Mo(CO)6 adsorbed on a full inhibitor layer of 1,2,4-triazole (bound by triazole → C2H3N3*; 2.6 per nm²), less one molecule per cell, on bare Mo(110) (1.54 nm² cell) was studied in r2SCAN+rVV10 (remark: not checked against measurements; the adsorbed molecule has taken so much charge that it has all but reacted), where its molecular E_ads, negative for exothermic adsorption equals -4.20 eV.
The reaction O-H* + Ir(MeCp)(chd) → O-Ir(chd)* + MeCpH (Ir(MeCp)(chd) = (1,3-cyclohexadiene)(methylcyclopentadienyl)iridium) at a full inhibitor layer of (dimethylamino)trimethylsilane (bound by SiMe3(NMe2) + H* → SiC3H9* + C2H7N; 0.7 per nm²) on methylated a-SiO2 slab modeling SiOCH, bearing 2.8 Si-CH3 groups and 1.4 OH groups per nm² (slab cell with a surface area of 1.45 nm²) was studied in r2SCAN+rVV10 (remark: not checked against measurements; one patch of a glass that a learned potential made; the slab may have a lower form), where its apparent barrier (transition state vs. separated reactants) equals 1.20 eV, its reaction barrier from the adsorbed state equals 1.87 eV, its inhibitor-induced shift in transition-state energy (inhibited minus uninhibited surface, each at its best site) equals 0.44 eV, its ΔE_rxn (separated reactants → adsorbed products) equals 0.51 eV and its reaction energy from the separated reactants to the separated products equals 1.76 eV.
MoF6 adsorbed on a full inhibitor layer of butylphosphonic acid (bound by BuPO3H2 → PC4H10O3* + ½ H2; 5.4 per nm²) on clean (110) surface of tungsten (slab cell with a surface area of 1.48 nm²) was studied in r2SCAN+rVV10 (remark: not checked against measurements; the adsorbed precursor is ionized, so this holds only at about one per cell), where its molecular E_ads, negative for exothermic adsorption equals -2.12 eV.
The reaction Hf(NMe2)4 → C8H23HfN4* + H* (by C-H scission; Hf(NMe2)4 = tetrakis(dimethylamido)hafnium) at a full inhibitor layer of butanethiol (bound by BuSH → C4H9S* + H*; 3.6 per nm²) on clean CoSi2(111) whose top three atomic planes are Si, Co and Si, in that order (slab cell with a surface area of 1.10 nm²) was studied in optB88-vdW//r2SCAN+rVV10 (remark: not checked against measurements; from a constrained structure, not a true saddle), where its apparent barrier (transition state vs. separated reactants) equals 1.02 eV, its reaction barrier from the adsorbed state equals 2.14 eV and its inhibitor-induced shift in transition-state energy (inhibited minus uninhibited surface, each at its best site) equals 2.80 eV.
Within r2SCAN+rVV10, the reaction MoO2Cl2 → MoO2Cl* + Cl* at a full inhibitor layer of aniline (bound by aniline → aniline*; 1.3 per nm²), less one molecule per cell, on clean (111) surface of iridium (slab cell with a surface area of 1.59 nm²) (remark: not checked against measurements; an unconfirmed saddle) is found to have an apparent barrier (transition state vs. separated reactants) of -2.10 eV, a reaction barrier from the adsorbed state of 0.55 eV and an inhibitor-induced shift in transition-state energy (inhibited minus uninhibited surface, each at its best site) of 0.31 eV.
Within transition-state theory on rev-vdW-DF2//r2SCAN+rVV10, the reaction [C11H26NSi]* + Hf(NMe2)4 → NMe2* + [C11H26NSi]Hf(NMe2)3* (Hf(NMe2)4 = tetrakis(dimethylamido)hafnium) at a full inhibitor layer of (dimethylamino)dimethyl(octyl)silane (bound by SiMe2(nOct)(NMe2) → SiC12H28N* + ½ H2; 1.9 per nm²), less one molecule per cell, on clean (0001) surface of ruthenium (surface cell area 1.57 nm², p = 10 Pa) (remark: not checked against measurements; from a constrained structure, not a true saddle; the reference layer relaxed to a lower form; with estimated vibrations) is found to have a log10 of the rate constant from the adsorbed state in s⁻¹ at 250 °C of -16.2.
Within r2SCAN+rVV10, the reaction Ru(EtCp)2 → Ru(EtCp)* + EtCp* (Ru(EtCp)2 = bis(ethylcyclopentadienyl)ruthenium) on Co(0001) at full monolayer H* coverage on fcc sites (slab cell with a surface area of 0.84 nm²) (remark: this method missed its lab check on barriers; a higher saddle may lie on the way; an unconfirmed saddle) is found to have an apparent barrier (transition state vs. separated reactants) of 1.25 eV.
Bis(ethylcyclopentadienyl)ruthenium adsorbed on a full inhibitor layer of (dimethylamino)dimethyl(octyl)silane (bound by SiMe2(nOct)(NMe2) → SiC12H28N* + ½ H2; 1.1 per nm²) on clean TiN(100) (slab cell with a surface area of 1.78 nm²) was studied in transition-state theory on optB88-vdW//r2SCAN+rVV10 (remark: not checked against measurements; its electronic state is in doubt; with estimated vibrations), where its activation energy of non-dissociative desorption at 250 °C (Arrhenius) equals 0.70 eV, its base-10 logarithm of the rate constant for desorption of the intact molecule in s⁻¹ at 150 °C equals 9.8, its base-10 logarithm of the rate constant for desorption of the intact molecule in s⁻¹ at 250 °C equals 11.5 and its base-10 logarithm of the rate constant for desorption of the intact molecule in s⁻¹ at 350 °C equals 12.5.